{"compound": "TiTaWAl₉", "space_group": "Fmm2, No. 42", "method": "PET-OMat-S (machine-learned potential)", "lowest zone-center optical phonon frequency (negative if imaginary) [1/cm]": 88.59}
{"compound": "tetragonal CsO₂", "space_group": "I4/mmm, No. 139", "system": "P = 4 GPa", "method": "PBEsol", "lowest zone-center optical phonon frequency (negative if imaginary) [1/cm]": 177.7}
{"compound": "Ba2ZrTiO6", "space_group": "P4/mmm", "method": "PBEsol", "lowest zone-center optical phonon frequency (negative if imaginary) [1/cm]": -304.7}
{"compound": "LuScAl₂O₆", "space_group": "R3, No. 146", "method": "MACE-MPA-0+D3(BJ) (machine-learned potential)", "lowest zone-center optical phonon frequency (negative if imaginary) [1/cm]": 135.4}
{"compound": "hcp Re", "space_group": "P63/mmc", "method": "PBE", "lowest zone-center optical phonon frequency (negative if imaginary) [1/cm]": 69.84}
{"compound": "Ba₂ZnB₆O₁₂", "space_group": "R3̄, No. 148", "method": "SevenNet-0 (machine-learned potential)", "lowest zone-center optical phonon frequency (negative if imaginary) [1/cm]": 85.18}
{"compound": "Sc2AlN3", "space_group": "I4/mmm", "method": "PET-MAD-S 1.6 (machine-learned potential)", "lowest zone-center optical phonon frequency (negative if imaginary) [1/cm]": 82.84}
{"compound": "Al₃NbO₇", "space_group": "Cmmm, No. 65", "method": "SevenNet-0 (machine-learned potential)", "lowest zone-center optical phonon frequency (negative if imaginary) [1/cm]": -352.3}
{"compound": "Ca3Zn4P4", "space_group": "Immm", "method": "PET-OMAD-S (machine-learned potential)", "lowest zone-center optical phonon frequency (negative if imaginary) [1/cm]": -58.48}
{"compound": "Sn₂SSe", "space_group": "Pmm2, No. 25", "system": "-1% uniaxial deformation along [010]", "method": "PET-OMat-S (machine-learned potential)", "lowest zone-center optical phonon frequency (negative if imaginary) [1/cm]": -68.94}
{"compound": "C", "system": "two-dimensional crystal, in-plane uniaxial ε = +2%, ⊥ shortest lattice translation", "method": "CHGNet 0.3.0 (machine-learned potential)", "lowest zone-center optical phonon frequency (negative if imaginary) [1/cm]": 469.9}
{"compound": "SnSi₃O₈", "space_group": "P3m1, No. 156", "method": "MACE-MPA-0 (machine-learned potential)", "lowest zone-center optical phonon frequency (negative if imaginary) [1/cm]": -207.2}
{"compound": "GeCSi₁₀", "space_group": "Cm, No. 8", "system": "shear strain of +1.12% between the [010] and [001] directions", "method": "PET-MAD-S 1.6 (machine-learned potential)", "lowest zone-center optical phonon frequency (negative if imaginary) [1/cm]": 115.2}
{"compound": "CdZnSSe", "space_group": "P3m1, No. 156", "system": "under biaxial strain of +1.2% in the (0001) plane", "method": "PBE", "lowest zone-center optical phonon frequency (negative if imaginary) [1/cm]": 46.17}
{"compound": "rutile TiO2", "space_group": "P42/mnm", "system": "+3% biaxial strain in the (100) plane, other dimensions held", "method": "r²SCAN", "lowest zone-center optical phonon frequency (negative if imaginary) [1/cm]": -187.5}
{"compound": "InAgTi₂O₆", "space_group": "I4̄2m, No. 121", "method": "PBE", "lowest zone-center optical phonon frequency (negative if imaginary) [1/cm]": -180.7}
{"compound": "ScOCl", "space_group": "P4/nmm, No. 129", "method": "PBEsol", "lowest zone-center optical phonon frequency (negative if imaginary) [1/cm]": 53.05, "direction-averaged optical dielectric constant": 4.264, "zero-frequency electronic refractive index (directional average)": 2.065, "birefringence (ne − no)": -0.298}
{"compound": "Li₃Au", "space_group": "Fm3̄m, No. 225", "method": "PBE+D3(BJ)", "lowest zone-center optical phonon frequency (negative if imaginary) [1/cm]": 202.0}
{"compound": "TaTiGe₂Si₂", "space_group": "F222, No. 22", "method": "PBE", "lowest zone-center optical phonon frequency (negative if imaginary) [1/cm]": 119.9}
{"compound": "CsAsF₆", "space_group": "R3̄, No. 148", "method": "PBE", "lowest zone-center optical phonon frequency (negative if imaginary) [1/cm]": 28.95}
{"compound": "SrPbHf2O6", "space_group": "Pmm2", "method": "MACE-MPA-0 (machine-learned potential)", "lowest zone-center optical phonon frequency (negative if imaginary) [1/cm]": 38.19}
{"compound": "HfZrNbN₃", "space_group": "Imm2, No. 44", "method": "SevenNet-0 (machine-learned potential)", "lowest zone-center optical phonon frequency (negative if imaginary) [1/cm]": -68.77}
{"compound": "Au₃Sn", "space_group": "Fm3̄m, No. 225", "method": "r²SCAN", "lowest zone-center optical phonon frequency (negative if imaginary) [1/cm]": 73.36}
{"compound": "Sr₂TiSnO₆", "space_group": "I4/m, No. 87", "system": "P = 6 GPa", "method": "PBE", "lowest zone-center optical phonon frequency (negative if imaginary) [1/cm]": -34.93, "direction-averaged optical dielectric constant": 4.922, "zero-frequency electronic refractive index (directional average)": 2.219, "birefringence (ne − no)": 0.019}
{"compound": "AlBNP", "space_group": "P6̄m2, No. 187", "system": "in the unit cell of AlBNAs", "method": "PBE+D3(BJ)", "lowest zone-center optical phonon frequency (negative if imaginary) [1/cm]": 45.12}
{"compound": "CsLiTeO₄", "space_group": "I4̄, No. 82", "method": "PET-MAD-S 1.6 (machine-learned potential)", "lowest zone-center optical phonon frequency (negative if imaginary) [1/cm]": 64.29}
{"compound": "Sb3Se4Br", "space_group": "C2/m", "method": "SevenNet-l3i5 (machine-learned potential)", "lowest zone-center optical phonon frequency (negative if imaginary) [1/cm]": 22.12}
{"compound": "ScTaV₂Re₂", "space_group": "Imm2, No. 44", "method": "MACE-MPA-0 (machine-learned potential)", "lowest zone-center optical phonon frequency (negative if imaginary) [1/cm]": 85.37}
{"compound": "MgLiBi", "space_group": "P4/nmm, No. 129", "method": "PBEsol", "lowest zone-center optical phonon frequency (negative if imaginary) [1/cm]": 46.66}
{"compound": "Hf₄PtZn", "space_group": "C2/m, No. 12", "method": "SevenNet-l3i5 (machine-learned potential)", "lowest zone-center optical phonon frequency (negative if imaginary) [1/cm]": 49.41}
{"compound": "wurtzite MgS", "method": "MACE-MPA-0 (machine-learned potential)", "lowest zone-center optical phonon frequency (negative if imaginary) [1/cm]": 94.35}
{"compound": "KCdLuH₆", "space_group": "P3m1, No. 156", "method": "SevenNet-0 (machine-learned potential)", "remark": "doubtful: it relaxed to a cell whose proportions differ from the given one's by over 8%", "lowest zone-center optical phonon frequency (negative if imaginary) [1/cm]": -710.2}